According to r²SCAN+rVV10, AlCl3 adsorbed on a full inhibitor layer of aniline (bound by aniline → C6H6N* + ½ H2; 2.7 per nm²), less one molecule per cell, on clean W(110) surface (A = 1.48 nm² per cell) has a shortest Cl–W distance between the molecule and the surface (Cl in the molecule, W in the surface) of 2.66 Å, a shortest Al–W distance between the molecule and the surface (Al in the molecule, W in the surface) of 2.60 Å, an Al height of the precursor above the pristine layer's top heavy atom of -0.2 Å and a net molecular charge in the adsorbed state (Bader partitioning) of -0.40 e.